First-principles data

* C40 VGe₂ in #181: DFT (PBEsol) DOS within ~0.4 eV of EF 0.528 states/eV per atom
* CuZnAs in #36, S dopant on an As site, 1 in every 8 substituted: MS1 DOS within ~0.4 eV of EF 0.179 states/eV per atom
* NbPdCu₄ in #216, neutral Cu antisite on the Pd site, 24-site supercell: DFT (PBEsol) DOS within ~0.4 eV of EF 0.538 states/eV per atom
* TaMoS₃Se in #160, neutral Se antisite on the S site (site 2 of 3), 24-site supercell: r2SCAN+D3(BJ) (remark: doubtful: the cells may differ in a second way, such as a distortion that only some of them made, so their differences needn't come from the stated change) DOS within ~0.4 eV of EF 0.325 states/eV per atom